Simulation summary

| Compound | System | Method | Remark | Length of the breaking Ru-Cl bond in the transition state [Å] | Modulus of the imaginary harmonic frequency of the transition structure on a rigid slab [cm^-1] | Total net Bader charge of the adsorbed species in the TS geometry [e] | ZPVE correction to the forward barrier height [eV] |
|---|---|---|---|---|---|---|---|
| elementary step RuCl₄* → RuCl₃* + Cl* on B-covered Ru(0001) with 23.6 preadsorbed B atoms per nm² | A = 1.02 nm² | rev-vdW-DF2 | the layer has a lower arrangement that the search missed; the barrier may be far too high, as the path may not begin at the reactant's lowest pose; the layer rearranges into a higher form than its reference, and a lower one may exist; the search may have missed a lower arrangement of the layer | 2.76 | 40 | -1.55 | -0.02 |